[r²SCAN] Mo (space group Im-3m, cubic), periodically ordered alloy containing 1 S_Mo per 16 Mo lattice sites, charge-neutral Mo15S cell with P4mm symmetry, under [100] uniaxial tensile stress, remaining stresses zero (remark: the cell distorts with no load, and only one orientation of that was followed): spacing of the Mo-Mo neighbours stretched most by the load at 12.5% strain in tension = 3.798 Å, spacing of the Mo-Mo neighbours stretched most by the load at 15% strain in tension = 3.936 Å, spacing of the Mo-Mo neighbours stretched most by the load at 17.5% strain in tension = 4.060 Å, spacing of the Mo-Mo neighbours stretched most by the load at 20% strain in tension = 4.159 Å